r²SCAN+rVV10//rev-vdW-DF2 gives the formation of Al(CH3CH(CH2)CH3)3F* and RhF5* from Al(CH3CH(CH2)CH3)3* and RhF6* on the Al/Rh termination of RhAl(110) (remark: this method puts whole depositions too far uphill) a surface reaction energy ΔE, each adsorbate in its own cell of -4.12 eV. transition-state theory with Eckart tunneling on PW6B95-D3(BJ)//ωB97X-D3(BJ) gives gas-phase NH3 activation by IrCl3 through oxidative addition to yield IrH(NH2)Cl3 (remark: the same calculation in ωB97M-V missed its lab check on rates; needs a change of spin, so may be far slower; may be far slower at low pressure; the pair may be trapped as a complex; strong spin-orbit coupling is left out) a log10 k_HPL (triplet pathway, T = 100 °C, k in cm³/molecule/s) of -13.5, a log10 k_HPL (triplet pathway, T = 200 °C, k in cm³/molecule/s) of -13.5, a log10 k_HPL (triplet pathway, T = 300 °C, k in cm³/molecule/s) of -13.5 and a log10 k_HPL (triplet pathway, T = 400 °C, k in cm³/molecule/s) of -13.4. DFT-r2SCAN predicts that a Zn atom (bonded to 4 O; 3.88 Å from the defect) at interstitial H (charge +1; as a hydroxyl; nearest metals Zn at 2.5 Å, Zn at 2.5 Å, Zn at 2.5 Å, Zn at 2.9 Å and Ga at 2.9 Å) in amorphous gallium zinc oxide with an atomic Ga:Zn ratio of 1:2 (remark: not checked against measurements; a learned potential made the glass; without the cell's charged background, about 0.2 eV higher per unit of positive charge; with the core hole its sign may differ) has an initial-state contribution to the Zn 1s binding energy shift from the average over Zn atoms in the defect-free film of 0.67 eV and an initial-state zinc 1s core-electron binding energy minus that of the same atom without the defect of -0.02 eV. ωB97M-V//ωB97X-D3(BJ) predicts that gaseous Co(NO)(NCMe) (name: (acetonitrile)(nitrosyl)cobalt) (remark: not checked against measurements; spin-contaminated; a ground state's spin is unsure) has an adiabatic ionization potential with rearrangement of the cation of 5.96 eV. DFT-r2SCAN gives the V_Ta–H complex in trigonal Ta2N in P-31m, trigonal (H coordinated by 3 Ta and 1 N) a minimum H-Ta distance of 1.92 Å, a minimum H-N distance of 2.31 Å and a H offset from the closest perfect-lattice Ta position (a vacancy) of 1.46 Å. transition-state theory on r²SCAN+rVV10 gives the reaction Ru(EtCp)2 → Ru(EtCp)* + EtCp* (Ru(EtCp)2 = bis(ethylcyclopentadienyl)ruthenium) at a full inhibitor layer of 3-hexyne (bound by hexyne → C6H9* + ½ H2; 3.4 per nm²), less one molecule per cell, on bare Co(0001) (1.47 nm² cell, gas at 10 Pa) (remark: not checked against measurements; from a constrained structure, not a true saddle; the final products' energy is unknown; with estimated vibrations) a log10(r_net / s⁻¹) per site at 150 °C, competing reactions neglected of -25.5, a log10(r_net / s⁻¹) per site at 250 °C, competing reactions neglected of -20.8 and a log10(r_net / s⁻¹) per site at 350 °C, competing reactions neglected of -17.7. HSE06+rVV10 on r²SCAN+rVV10 geometries predicts that one Rh atom adsorbed on a freestanding 1H-MoS2 monolayer bearing one upper-surface V_S, at 6% biaxial tension (remark: not checked against measurements; leaving the opening costs more) has a top-to-bottom penetration barrier (Eb) from the as-landed adsorbed state of 0.91 eV and a penetration barrier from below, relative to the landing site of 0.92 eV. DFT-r2SCAN predicts that C_i at the (101) twin boundary in NiSi (MnP structure) (solute coverage 0.99 atoms/nm²) (remark: a lower structure may exist) has a minimum C-Si distance of 1.94 Å, a minimum C-Ni distance of 1.96 Å, a Bader charge of the C solute of -1.32 e and a GB expansion along the plane normal, referenced to the clean GB of 0.02 Å.